amorphous Al2O3 with 7.2 OH per nm², reaction [C2H5O]* + Ru(EtCp)2 → EtCp* + [C2H5O]Ru(EtCp) (Ru(EtCp)2 = bis(ethylcyclopentadienyl)ruthenium) at a full inhibitor layer of ethanol (bound by EtOH + OH* → C2H5O* + H2O; 5.4 per nm²), less one molecule per cell,, 1.11 nm² cell | HSE06-D3(BJ)//r2SCAN+rVV10 (remark: not checked against measurements; a higher saddle may lie on the way; from a constrained structure, not a true saddle; one patch of a glass that a learned potential made; the products lie above the transition state; the slab has a lower form) | saddle-point energy relative to the isolated reactants 3.66 eV
clean TiSi2(001) with the C54 structure, reaction RuCpEt(CO)2 → C9H9O2Ru* + H* (by C-H scission; RuCpEt(CO)2 = dicarbonyl(cyclopentadienyl)(ethyl)ruthenium), lateral cell area: 1.57 nm² | optB88-vdW//r2SCAN+rVV10 (remark: r2SCAN+rVV10 missed its lab check on barriers; the slab has a lower form) | saddle-point energy relative to the isolated reactants -1.70 eV
disordered RuO2/Ru(0001) with 3.8 OH nm⁻², a stand-in for ruthenium's native oxide, reaction O-H* + Hf(NMe2)4 → O-Hf(NMe2)3* + HNMe2 (Hf(NMe2)4 = tetrakis(dimethylamido)hafnium) at a full inhibitor layer of aniline (bound by aniline + OH* → C6H6N* + H2O; 3.8 per nm²), less one molecule per cell,, lateral cell area: 1.57 nm² | rev-vdW-DF2//r2SCAN+rVV10 (remark: not checked against measurements; its electronic state is in doubt; one patch of a glass that a learned potential made; the top may be a constrained point on the way into the layer) | saddle-point energy relative to the isolated reactants -0.18 eV | change in transition-state energy on inhibition, inhibited minus uninhibited, most favourable site on each surface 2.61 eV
amorphous Si3N4 with 4.3 NH2 and 4.3 NH per nm², reaction N-[C2H6ClSi]* + MoO2Cl2 → N-MoOCl2(O[C2H6ClSi])* at a full inhibitor layer of dichlorodimethylsilane (bound by SiMe2Cl2 + H* → SiC2H6Cl* + HCl; 2.6 per nm²), less one molecule per cell,, 1.16 nm² cell | r2SCAN+rVV10 (remark: not checked against measurements; its edge-sharing tetrahedra may be unusually reactive; one patch of a glass that a learned potential made; the slab has a lower form) | saddle-point energy relative to the isolated reactants 1.28 eV | activation barrier from the adsorbed state 2.56 eV | adsorbed-product state energy with respect to the isolated reactants -0.78 eV
clean Ru(0001) surface, reaction HfCpCl3 → Hf(C5H5)Cl2* + Cl* (HfCpCl3 = trichloro(cyclopentadienyl)hafnium), lateral cell area: 1.01 nm² | rev-vdW-DF2//r2SCAN+rVV10 (remark: r2SCAN+rVV10 missed its lab check on barriers) | saddle-point energy relative to the isolated reactants -2.39 eV
amorphous HfO2 with 6.7×10¹⁴ OH/cm², reaction O-H* + HfCp2Me2 → O-Hf(C5H5)2Me* + CH4 (HfCp2Me2 = bis(cyclopentadienyl)dimethylhafnium) at a full inhibitor layer of acetic acid (bound by AcOH + OH* → C2H3O2* + H2O; 6.7 per nm²), less one molecule per cell,, lateral cell area: 1.19 nm² | optB88-vdW//r2SCAN+rVV10 (remark: not checked against measurements; a surface atom is drawn up, over an unknown barrier; an unconfirmed saddle; one patch of a glass that a learned potential made) | saddle-point energy relative to the isolated reactants 0.40 eV | activation barrier from the adsorbed state 1.33 eV | change in transition-state energy on inhibition, inhibited minus uninhibited, most favourable site on each surface 0.87 eV
H/O/TiN(111) with a full O layer on the next-layer N sites and an H:O ratio of 1:3, H sitting on O, reaction O-H* + MoCl5 → O-MoCl4* + HCl, lateral cell area: 0.93 nm² | optB88-vdW//r2SCAN+rVV10 (remark: r2SCAN+rVV10 missed its lab check on barriers; the saddle may be that of another motion) | saddle-point energy relative to the isolated reactants -1.04 eV
clean Cu(111) surface, reaction HfI4 → HfI3* + I* at a full inhibitor layer of pyridine (bound by pyridine → C5H4N* + ½ H2; 4.7 per nm²), lateral cell area: 1.48 nm² | rev-vdW-DF2//r2SCAN+rVV10 (remark: not checked against measurements; the inhibitors move aside, over an unknown barrier) | saddle-point energy relative to the isolated reactants 0.59 eV | activation barrier from the adsorbed state 1.16 eV | change in transition-state energy on inhibition, inhibited minus uninhibited, most favourable site on each surface 2.56 eV | adsorbed-product state energy with respect to the isolated reactants 0.44 eV